Computed values

## WCp2 adsorbed on W(110)
rev-vdW-DF2 results
shortest W(adsorbate)–W(surface) bond length: 2.59 Å
nearest-neighbour C_ads–W_surf distance: 2.17 Å
longest W-C bond length in the adsorbate: 2.40 Å
longest carbon-carbon bond length in the adsorbate: 1.53 Å